{"formula": "SnPtS4", "case": "isolated sheet", "xc": "HSE06", "E_vac − E_VBM [eV]": 6.8}
{"formula": "Pb2SSe (11-20)", "sg": "R-3m, No. 166", "case": "film thickness 8.5 Å", "xc": "r2SCAN", "E_vac − E_VBM [eV]": 4.8}
{"formula": "δ-GaSe", "sg": "P63mc", "case": "sheet, 1 layer", "xc": "LDA", "E_vac − E_VBM [eV]": 6.1, "experimental value": "GaSe (phase not stated): ionisation energy 5.4 eV"}
{"formula": "orthorhombic calcium fluoride (010)", "case": "film thickness 8.9 Å", "xc": "PBEsol", "E_vac − E_VBM [eV]": 7.7, "experimental value": "CaF2 (Fm-3m): ionisation energy 11.96 eV (printed as work function, counted from valence band top)"}
{"formula": "ilmenite potassium metaantimonate (11-20)", "case": "film thickness 11.0 Å", "xc": "PBEsol", "E_vac − E_VBM [eV]": 6.1}
{"formula": "ScInGa2O6 (10-10)", "sg": "P-3m1, No. 164", "case": "film thickness 5.7 Å", "xc": "PBE+rVV10L", "E_vac − E_VBM [eV]": 6.7}
{"formula": "KLaTiO4", "sg": "P4/nmm", "case": "(100) surface, 9.5 Å film", "xc": "r2SCAN", "E_vac − E_VBM [eV]": 4.7}
{"formula": "rutile tin dioxide (100)", "sg": "P42/mnm, No. 136", "case": "film thickness 7.2 Å", "xc": "RPBE+D3", "E_vac − E_VBM [eV]": 7.9, "experimental value": "SnO2 (P42/mnm): ionisation energy 7.9 eV"}
{"formula": "zinc silicon nitride (ZnSiN2)", "sg": "P3m1, No. 156", "case": "(11-20) slab, film thickness 9.2 Å", "xc": "PBE", "E_vac − E_VBM [eV]": 5.1}
{"formula": "InGaSe2", "case": "neutral In-on-Ga antisite defect in a sheet, simulation box of 48 atoms", "xc": "LDA", "remark": "doubtful", "E_vac − E_VBM [eV]": 5.5}
{"formula": "zinc-blende SnGe (110)", "case": "d_slab = 8.7 Å, hydrogen termination", "xc": "PBEsol", "E_vac − E_VBM [eV]": 4.5}
{"formula": "theta-Al2O3", "sg": "C2/m", "case": "(001) surface, 10.9 Å film", "xc": "PBEsol", "E_vac − E_VBM [eV]": 6.6}
{"formula": "Sn2GeSe6", "sg": "R-3, No. 148", "case": "isolated sheet, 3-layer stack", "xc": "HSE06", "E_vac − E_VBM [eV]": 6.3}
{"formula": "cadmoselite (cadmium selenide)", "case": "(11-20) slab, film thickness 4.3 Å", "xc": "LDA", "E_vac − E_VBM [eV]": 6.1, "experimental value": "CdSe (wurtzite, P63mc): ionisation energy 6.62 eV (photothreshold)"}
{"formula": "HfO2", "sg": "P42/nmc", "case": "(100) surface, 3.6 Å film", "xc": "PBEsol", "E_vac − E_VBM [eV]": 6.1}
{"formula": "MgZnO2", "sg": "I41/amd", "case": "(001) surface, 6.5 Å film", "xc": "PBE", "E_vac − E_VBM [eV]": 4.6}
{"formula": "Cd2STe (11-20)", "sg": "R3m, No. 160", "case": "film thickness 4.4 Å", "xc": "LDA", "E_vac − E_VBM [eV]": 5.8}
{"formula": "hafnium nitride chloride (HfNCl)", "sg": "Pmmn, No. 59", "case": "isolated sheet, 2-layer stack", "xc": "HSE03", "E_vac − E_VBM [eV]": 6.8}
{"formula": "rock-salt strontium telluride (110)", "case": "film thickness 9.4 Å", "xc": "PBE", "E_vac − E_VBM [eV]": 3.7}
{"formula": "CaHgF2I2 (11-20)", "sg": "R-3m, No. 166", "case": "film thickness 7.8 Å", "xc": "WC", "E_vac − E_VBM [eV]": 6.0}
{"formula": "Cs2TiBrICl4 (100)", "sg": "I4mm, No. 107", "case": "film thickness 14.8 Å", "xc": "PBE", "E_vac − E_VBM [eV]": 6.1}
{"formula": "BaSrF2I2", "sg": "P21/m", "case": "(010) surface, 6.8 Å film", "xc": "PBEsol", "E_vac − E_VBM [eV]": 5.6}
{"formula": "sinoite (disilicon dinitride oxide)", "case": "(010) slab, film thickness 11.0 Å", "xc": "HSE06@PBE", "E_vac − E_VBM [eV]": 7.5}
{"formula": "h-MgO", "sg": "P63/mmc", "case": "(11-20) surface, 7.0 Å film", "xc": "PBE", "E_vac − E_VBM [eV]": 5.3, "experimental value": "MgO (Fm-3m): ionisation energy 6.7 eV (MIES)"}